{"compound": "Ta at the Σ11 (113)[1-10] STGB of Cu (fcc)", "system": "replacing Cu, 3.14 solute atoms per nm²", "method": "r²SCAN", "shortest Ta–Cu interatomic distance [Å]": 2.56, "net atomic charge of the Ta solute from Bader analysis [e]": 1.19, "grain boundary expansion relative to the clean boundary, measured along the boundary normal [Å]": 0.15}